Computed values

- CaScTaCu2 [I-4m2]: HSE06 (remark: doubtful: it relaxed to a cell whose proportions differ from the given one's by over 8%) E_f 0.33 eV/atom
- AgBTeSe [I212121, No. 24]: optB88-vdW (remark: doubtful: it includes the strain energy of another functional's geometry) E_f 0.08 eV/atom
- Zn3MgSe4 [Amm2, No. 38]: LDA E_f -0.73 eV/atom
- La2PtSe [R-3m]: SOGGA E_f -1.42 eV/atom
- MoCaN2 [P63/mmc, No. 194]: PBEsol E_f -1.09 eV/atom
- SnGaTi4N2 [P-6m2, No. 187]: r²SCAN E_f -1.24 eV/atom
- AcCsSSe [R3m, No. 160]: LAK E_f -2.13 eV/atom
- NaBiOTe [P4/nmm]: r²SCAN E_f -0.87 eV/atom
- half-Heusler BiRhHf: r²SCAN E_f -0.74 eV/atom
- Zn2SnSiBiAs3 [P1, No. 1]: HSE06 E_f -0.15 eV/atom
- boron monoarsenide (BAs) [P63/mmc, No. 194]: PET-OMat-S (machine-learned potential) E_f 1.03 eV/atom
- Pb2SnSi [R3m, No. 160]: rev-vdW-DF2 (remark: doubtful: it includes the strain energy of another functional's geometry) E_f 0.37 eV/atom